First-principles data

Bi4Te3Se3, 2D sheet, in-plane ε_xx = ε_yy = +2.25% | PBE | ionization potential 5.73 eV
Sn2SSe, 2D sheet, in-plane uniaxial ε = +3.2%, ⊥ shortest lattice translation, other dimensions kept constant | LAK | ionization potential 4.58 eV